Task: estimate the DFT-HSE06 result for LuScGe2 (Pm).
Answer: volume 20 Å³ per atom